* CuCr3(PO4)4 (Pm): r2SCAN+U single-axis rms displacement u_rms (Cu, 298 K) 0.070 Å, single-axis rms displacement u_rms (Cr, 298 K) 0.061 Å, single-axis rms displacement u_rms (P, 298 K) 0.061 Å, single-axis rms displacement u_rms (O, 298 K) 0.078 Å
* CaMg2P2 (No. 164): DFT (r2SCAN) single-axis rms displacement u_rms (Ca, 298 K) 0.094 Å, single-axis rms displacement u_rms (Mg, 298 K) 0.091 Å, single-axis rms displacement u_rms (P, 298 K) 0.082 Å
* ZnV2Te2O10 (No. 2): DFT (r2SCAN) single-axis rms displacement u_rms (Zn, 298 K) 0.091 Å, single-axis rms displacement u_rms (V, 298 K) 0.074 Å, single-axis rms displacement u_rms (Te, 298 K) 0.076 Å, single-axis rms displacement u_rms (O, 298 K) 0.091 Å
* wurtzite BeSe (No. 186): DFT (r2SCAN) single-axis rms displacement u_rms (Be, 298 K) 0.090 Å, single-axis rms displacement u_rms (Se, 298 K) 0.074 Å
* YGG (Y3Ga5O12): DFT (r2SCAN) single-axis rms displacement u_rms (Y, 298 K) 0.063 Å, single-axis rms displacement u_rms (Ga, 298 K) 0.061 Å, single-axis rms displacement u_rms (O, 298 K) 0.071 Å
* MgSiF6 (R-3): DFT (r2SCAN) single-axis rms displacement u_rms (Mg, 298 K) 0.079 Å, single-axis rms displacement u_rms (Si, 298 K) 0.071 Å, single-axis rms displacement u_rms (F, 298 K) 0.102 Å
* Ta2Ni21B6 (No. 225): DFT (r2SCAN) single-axis rms displacement u_rms (Ta, 298 K) 0.065 Å, single-axis rms displacement u_rms (Ni, 298 K) 0.065 Å, single-axis rms displacement u_rms (B, 298 K) 0.072 Å
* BaZnOS (No. 63): DFT (r2SCAN) single-axis rms displacement u_rms (Ba, 298 K) 0.092 Å, single-axis rms displacement u_rms (Zn, 298 K) 0.086 Å, single-axis rms displacement u_rms (O, 298 K) 0.110 Å, single-axis rms displacement u_rms (S, 298 K) 0.092 Å
* Sr4RhNbO8 (No. 65): DFT (r2SCAN) single-axis rms displacement u_rms (Sr, 298 K) 0.085 Å, single-axis rms displacement u_rms (Rh, 298 K) 0.051 Å, single-axis rms displacement u_rms (Nb, 298 K) 0.056 Å, single-axis rms displacement u_rms (O, 298 K) 0.093 Å
* Ca3CoScO6 (No. 167): r2SCAN+U single-axis rms displacement u_rms (Ca, 298 K) 0.072 Å, single-axis rms displacement u_rms (Co, 298 K) 0.053 Å, single-axis rms displacement u_rms (Sc, 298 K) 0.060 Å, single-axis rms displacement u_rms (O, 298 K) 0.075 Å
* Ba2MnZrO6 (No. 225): r2SCAN+U single-axis rms displacement u_rms (Ba, 298 K) 0.068 Å, single-axis rms displacement u_rms (Mn, 298 K) 0.051 Å, single-axis rms displacement u_rms (Zr, 298 K) 0.054 Å, single-axis rms displacement u_rms (O, 298 K) 0.074 Å
* NZP-type RbTi2(PO4)3: DFT (r2SCAN) single-axis rms displacement u_rms (Rb, 298 K) 0.154 Å, single-axis rms displacement u_rms (Ti, 298 K) 0.065 Å, single-axis rms displacement u_rms (P, 298 K) 0.066 Å, single-axis rms displacement u_rms (O, 298 K) 0.102 Å